* Ba2CuO2Cl (10-14) [R-3m]: r2SCAN meta-GGA surface formation energy 0.42 J/m2
* CoAl4 [Cmmm], point defect Ar(i): r2SCAN meta-GGA V(host + one Ar atom) − V(host) 26.6 Å^3, total magnetic moment of the cell with one extra Ar atom relative to the pristine cell 0.00 μB
* LiNi3AlO5 [C2/m]: r²SCAN+U bulk modulus B_0 192 GPa
* AgCuCdSnTe4 [I-4], start: HSE06: GW (G0W0@HSE06) theoretical electronic band gap 0.68 eV
* Hg3BeTe4 [I-42m]: r²SCAN+rVV10 D_calc 7.48 g/cm^3, energy relative to the most stable decomposition products 14 meV per atom, E_coh per atom 2.22 eV atom⁻¹
* CdI2-type HfS2: optB86b-vdW E_exf per unit area 22.5 meV/Å^2
* In4SiSb2Te [I-42m]: r²SCAN+rVV10 E_f -0.17 eV atom⁻¹
* SrZrP2 (10-14) [R-3m]: the study of adsorption in HSE06+D4 (starting from r²SCAN's structures) CO adsorption energy (HSE06+D4) -0.79 eV
* KBaNbS4 [Pnma]: r²SCAN+rVV10 D_calc 3.30 g/cm^3, energy relative to the most stable decomposition products -30 meV per atom, E_coh per atom 4.86 eV atom⁻¹
* Co21Ga2B6 [Fm-3m], (111) surface: r2SCAN meta-GGA surface formation energy 2.21 J/m2
* In3AsS2 [Pmma]: r2SCAN meta-GGA V/N 29.0 Å³/atom
* KZn(CO3)F [P-6c2]: r²SCAN+rVV10 E_f -2.04 eV atom⁻¹
* KMg4Al9Si9O36 [P1]: r2SCAN meta-GGA G-modulus 55 GPa, Young's modulus of elasticity 146 GPa
* LaGe [Cmcm], (021) surface: r²SCAN+rVV10 surface formation energy 0.94 J/m2
* Ga5As3Te3 [Pmm2]: HSE06 hybrid DFT theoretical electronic band gap 0.40 eV
* Ni3Cu2Al [P-3m1]: r2SCAN meta-GGA (remark: the magnetic order is undecided) magnetic moment 0.09 Bohr magnetons per atom
* Bi15PtV16O64 [I-4m2]: HSE06 hybrid DFT theoretical electronic band gap 2.08 eV
* HoNiIr [Imma]: r2SCAN meta-GGA (remark: 4f moments left out) magnetic moment 0.00 Bohr magnetons per atom
* Mg2Zr5O12 [P1]: r2SCAN meta-GGA G-modulus 83 GPa, Young's modulus of elasticity 217 GPa
* Sc2Au2Sn (111) [P4/mbm]: r²SCAN+rVV10 E_vac − E_F 3.88 eV
* Au2O3 [Fdd2], point defect He(i): r2SCAN meta-GGA total magnetic moment of the cell with one extra He atom relative to the pristine cell 0.00 μB
* alpha-Y2Si2O7: HSE06 hybrid DFT theoretical electronic band gap 6.54 eV
* Fe7Co4Ga [Cmmm]: r2SCAN meta-GGA largest atomic magnetic moment 2.97 μB, μ_0M_s 2.14 T, abs((N_↑ − N_↓)/(N_↑ + N_↓)) at E_F 19 %, energy of the lowest non-ferromagnetic order relative to the ferromagnetic state 146 meV per magnetic atom
* Rh5Pt [Cmmm]: r2SCAN meta-GGA G-modulus 148 GPa, Young's modulus of elasticity 377 GPa